Computed values

HfTiTe4 (P-3m1), neutral H interstitial, 24-atom cell, from the pure elements by PBE+D3(BJ) => defect formation energy 0.49 eV
Ta2WMoP4 (Amm2, no. 38), neutral carbon interstitial, 24-atom supercell, referenced to the pure elements by DFT (r2SCAN) => defect formation energy 3.57 eV
α-Ga4GeO8 (C2/m, no. 12), neutral oxygen-site vacancy (next to 1 Ga and 2 Ge), 26-atom supercell, referenced to the pure elements by PBE+D3(BJ) (remark: doubtful: it includes the strain energy of another functional's geometry) => defect formation energy 4.00 eV
NbSe2 (P6_3/mmc, no. 194), neutral selenium-site vacancy (site 2 of 2), 36-atom host supercell, Nb-rich regime by DFT (LDA) (remark: doubtful: it includes the strain energy of another functional's geometry) => defect formation energy 1.29 eV
AlBN2 (R3m, no. 160), neutral nitrogen-site vacancy (next to 1 Al and 3 B), 28-atom supercell, referenced to the pure elements by MACE-MPA-0 (machine-learned potential) => defect formation energy 3.58 eV
Ge2SbGaTe5 (P3m1, no. 156), neutral germanium-site vacancy (site 2 of 2), 36-atom supercell, referenced to the pure elements by MACE-MPA-0 (machine-learned potential) (remark: doubtful: it includes the strain energy of another functional's geometry) => defect formation energy 0.27 eV
Ga2AlN3 (P3m1, no. 156), neutral nitrogen-site vacancy (site 2 of 6), 48-atom supercell, referenced to the pure elements by DFT-PBEsol => defect formation energy 5.69 eV
SiC4 (R3m), neutral C vacancy (site 4 of 8), 40-atom cell, Si-rich by DFT-PBE (remark: doubtful) => defect formation energy 5.19 eV
Se (P3_121, no. 152), neutral selenium self-interstitial, (0001) biaxial strain ε = -0.8%, 27-atom cell, relative to the pure elements by SCAN (remark: doubtful: it includes the strain energy of another functional's geometry) => defect formation energy 1.93 eV
Mo4STe7 (P3m1), neutral Te vacancy (site 3 of 7), 36-atom cell, from the pure elements by SevenNet-0 (machine-learned potential) (remark: doubtful: it includes the strain energy of another functional's geometry) => defect formation energy 2.01 eV
Sn4Ge7Si (P3m1), neutral Sn-on-Ge antisite (site 1 of 7), 36-atom cell, from the pure elements by DFT (LDA) => defect formation energy 0.27 eV
Zr5Al2C3 (R-3m, no. 166), neutral carbon-site vacancy (site 2 of 2), 30-atom supercell, referenced to the pure elements by DFT-PBEsol => defect formation energy 3.09 eV
YScCo4B4 (P4/mmm, no. 123), neutral yttrium-on-cobalt antisite, 40-atom supercell, referenced to the pure elements by RPBE (remark: doubtful: it includes the strain energy of another functional's geometry) => defect formation energy 5.45 eV
MnFe2Al (I4/mmm, no. 139), neutral oxygen interstitial, 32-atom supercell, referenced to the pure elements by DFT-PBEsol => defect formation energy 0.27 eV
MgAl2SiO6 (P-3m1, no. 164), neutral magnesium-on-aluminum antisite, 40-atom supercell, referenced to the pure elements by SevenNet-0+D3(BJ) (machine-learned potential) => defect formation energy 3.06 eV
K4BePAs (R3m, no. 160), neutral beryllium-on-phosphorus antisite, 28-atom supercell, referenced to the pure elements by MACE-MPA-0 (machine-learned potential) => defect formation energy 4.18 eV
MgGa2O4 (R3m, no. 160), neutral lithium interstitial, 28-atom supercell, referenced to the pure elements by DFT-PBEsol => defect formation energy 1.20 eV
GeC (P3m1, no. 156), neutral germanium-site vacancy (site 3 of 5), 30-atom host supercell, C-rich regime by DFT (r2SCAN) (remark: doubtful: it includes the strain energy of another functional's geometry) => defect formation energy 7.21 eV
Fe2Pt3PdNi2 (Cmmm, no. 65), neutral iron-on-nickel antisite, 32-atom supercell, referenced to the pure elements by MACE-MPA-0 (machine-learned potential) => defect formation energy -0.02 eV
In2AsSb (R-3m), neutral As vacancy, 28-atom cell, from the pure elements by MACE-MPA-0 (machine-learned potential) => defect formation energy 0.32 eV
wurtzite HgTe, neutral mercury-site vacancy, 36-atom host supercell, Hg-rich regime by DFT (LDA) (remark: doubtful: it includes the strain energy of another functional's geometry) => defect formation energy 1.80 eV
CdZnO2 (P3m1, no. 156), neutral cadmium-site vacancy, 36-atom supercell, referenced to the pure elements by DFT (r2SCAN) (remark: doubtful: it includes the strain energy of another functional's geometry) => defect formation energy 5.13 eV
Pt2Al3 (P-3m1, no. 164), neutral platinum-on-aluminum antisite (11-fold site), in-plane strain: -0.8% biaxial, plane: (0001), cell size: 45 atoms, μ_Al at the Al-rich limit by DFT-PBEsol (remark: doubtful) => defect formation energy 4.00 eV
Ga3Al3N5P (P3m1, no. 156), neutral phosphorus-on-nitrogen antisite (site 1 of 5), 36-atom supercell, referenced to the pure elements by DFT (r2SCAN) => defect formation energy 2.83 eV